Simulation summary

Formula	Space group	System	Method	Computed smallest direct gap [eV]
Al3Sb2As	P3m1	-	GW (G0W0@PBE)	1.127
InSbS3	-	sheet, on the lattice of BiSbS3	hybrid DFT (HSE06)	1.914
CuAu-ordered Ga0.5Al0.5As	P-4m2	-	GW (G0W0@PBE)	1.915
ordered Sc0.6In0.4N	C2/m	-0.5% uniaxial strain along [001]	DFT-PBEsol	1.344